compound & symmetry & method & volume per atom [Å³/atom] \\
\hline
CdHgS$_{2}$ & C2, monoclinic & PET-MAD-S 1.6 (machine-learned potential) & 22.8 \\